Calculations on the reaction OH(surface) + 1/2 Br2(g) → Br(surface) + 1/2 O2(g) + 1/2 H2(g) on a-InGaZnO4 with surface OH (rearranged structure) after OH → Br exchange at 1.7 sites/nm² (1.16 nm² cell) with rev-vdW-DF2//r²SCAN+rVV10 (remark: not checked against measurements; one patch of a glass that a learned potential made) yield an average reaction energy from zero to this coverage of 1.05 eV.